Computed values

Q: What does DD-r2SCAN give for F on N's site next to In on Ga's site in wurtzite GaN (P63mc) (in its lowest form at each charge) (remark: not checked against measurements)?
A: The relaxation volume ΔV_rel of the 0 charge state is 10.8 Å^3, the strain derivative of the formation energy in charge state 0 under tensile biaxial strain in the (001) plane is -155 meV/%, the lowest slope of formation energy vs. tensile strain among defect orientations, uniaxial stress along [100], charge 0 is -89 meV/% and the strain derivative of the defect formation energy for uniaxial stress along [100] (tensile strain positive), charge state 0, maximum over defect orientations is 12 meV/%.

Task: estimate the HSE06 result for the Be_Si–O_i complex in 4H-SiC (ground-state structure at each charge state q) (remark: not checked against measurements).
Answer: relaxation volume in charge state -1 with the Fermi level at the valence band maximum 8.2 Å^3, relaxation volume in charge state -1 with the Fermi level at the conduction band minimum 7.9 Å^3, slope of defect formation energy vs. (001) biaxial tensile strain, charge state -1, Fermi level at VBM -177 meV/%, minimum ∂E_form/∂ε over orientations, uniaxial tension along [100] with lateral relaxation, charge state -1, Fermi level at Ev -106 meV/% and max. dE_f/dε over orientations (uniaxial stress ∥ [100], tensile ε > 0, q = -1, EF = E_VBM) 2 meV/%

Q: What does r²SCAN give for the Sr_Zr–Ti_Zr complex in m-ZrO2 (ground-state structure at each charge state q) (remark: the pair may not be bound; not checked against measurements)?
A: The relaxation volume in charge state -3 with the Fermi level at the valence band maximum is 15.5 Å^3 and the relaxation volume in charge state -3 with the Fermi level at the conduction band minimum is 15.1 Å^3.

Task: estimate the r²SCAN result for a P_i center in RhSi (#62) (other low-energy position, P in place of a host Si pushed off-site, P neighbors Rh ×6 and Si ×1, P offset 0.21 Å from the nearest regular Si lattice site) (remark: rough, from a coarse k-mesh).
Answer: relaxation volume 14.9 Å^3

Task: estimate the r²SCAN result for a Ni_Zn center in ZnTe (ground-state structure at each charge state q) (remark: not checked against measurements).
Answer: relaxation volume ΔV_rel of the 0 charge state -5.9 Å^3, strain derivative of the formation energy in charge state 0 under tensile biaxial strain in the (001) plane 17 meV/%, lowest slope of formation energy vs. tensile strain among defect orientations, uniaxial stress along [110], charge 0 -2 meV/% and strain derivative of the defect formation energy for uniaxial stress along [110] (tensile strain positive), charge state 0, maximum over defect orientations 19 meV/%

Task: estimate the r²SCAN result for F bound to the Mo vacancy in MoN (#62) (F environment: 2 Mo + 3 N, off-lattice host N) (remark: rough, from a coarse k-mesh).
Answer: relaxation volume 3.8 Å^3

Q: What does r²SCAN give for H migration by the interstitial mechanism in MoSi2 (I4/mmm) (at the highest saddle for diffusion within the (001) plane, H next to 2 Si and 1 Mo) (remark: rough, from a coarse k-mesh)?
A: The relaxation volume is 3.8 Å^3.

Q: What does r²SCAN give for the C_i–Vac_Sc complex in ScAl2 (#227) (in a hole beside the vacant site)?
A: The ΔV_rel, 192-site supercell is 5.1 Å^3, the minimum interatomic distance between the defect atom and Al is 1.90 Å and the distance from the C defect atom to the center of the vacant site is 3.82 Å.

Task: estimate the r²SCAN result for the In_Hf–Nb_Hf complex in monoclinic HfO2 (#14) (ground-state structure at each charge state q) (remark: not checked against measurements).
Answer: relaxation volume in charge state -1 with the Fermi level at the valence band maximum 3.4 Å^3 and relaxation volume in charge state -1 with the Fermi level at the conduction band minimum 2.5 Å^3

Task: estimate the PBEsol result for the S_O–Vac_O complex in zircon (ZrSiO4) (at the energy minimum of the migration path) (remark: not checked against measurements).
Answer: relaxation volume in charge state +2 with the Fermi level at the valence band maximum 8.6 Å^3 and relaxation volume in charge state +2 with the Fermi level at the conduction band minimum 16.8 Å^3

Q: What does r²SCAN give for an As_i center in zinc-blende ZnS (#216) (at the energy minimum of the migration path) (remark: a rival form or path lies close; not checked against measurements)?
A: The relaxation volume in charge state -1 with the Fermi level at the valence band maximum is 30.4 Å^3 and the relaxation volume in charge state -1 with the Fermi level at the conduction band minimum is 21.0 Å^3.

Task: estimate the r²SCAN result for F trapped at a vacancy in Os (P63/mmc) (F next to 3 Os) (remark: rough, from a coarse k-mesh).
Answer: relaxation volume 0.3 Å^3

Q: What does r²SCAN give for the Hf_Si–O_N complex in β-Si3N4 (ground-state structure at each charge state q) (remark: not checked against measurements)?
A: The relaxation volume in charge state +1 with the Fermi level at the valence band maximum is 10.3 Å^3, the relaxation volume in charge state +1 with the Fermi level at the conduction band minimum is 12.6 Å^3, the slope of defect formation energy vs. (001) biaxial tensile strain, charge state +1, Fermi level at VBM is -234 meV/%, the minimum ∂E_form/∂ε over orientations, uniaxial tension along [100] with lateral relaxation, charge state +1, Fermi level at Ev is -149 meV/% and the max. dE_f/dε over orientations (uniaxial stress ∥ [100], tensile ε > 0, q = +1, EF = E_VBM) is -4 meV/%.

Q: What does r²SCAN give for interstitial nitrogen diffusion in HfB2 (#191) (at the highest-energy saddle point for 3D diffusion, N coordinated by 2 B and 3 Hf) (remark: rough, from a coarse k-mesh)?
A: The relaxation volume is 10.7 Å^3.

Q: What does HSE06 give for a Ge_i center in GaAs (at the energy minimum of the migration path) (remark: the same calculation in r2SCAN missed its lab check)?
A: The relaxation volume ΔV_rel of the 0 charge state is 29.0 Å^3.

Task: estimate the r²SCAN result for interstitial H in CoSi2 (Fm-3m) (most stable site, H next to 1 Co) (remark: rough, from a coarse k-mesh).
Answer: relaxation volume 2.3 Å^3